Q³ α-cristobalite SiO2(101) surface (4.9 SiOH nm⁻²), band of the O-H stretch of OH bonded to Hf and Si (one mode per cell) at the reacting site after the step Hf-O-H* + Zr(NMe2)4 → Hf-O-Zr(NMe2)3* + HNMe2 (earlier: HfCl4 binds at O-H and loses Cl as HCl, then H2O replaces the grafted group's Cl with OH, releasing HCl (three times)), lateral cell size 1.6 nm²
functional: r2SCAN+rVV10
remark: such values missed their lab check in r2SCAN+rVV10; the product may have lower forms
harmonic frequency: 3607 1/cm
anharmonic wavenumber estimated from a Morse potential: 3409 1/cm
harmonic vibrational frequency upon H-to-D isotopic substitution: 2626 1/cm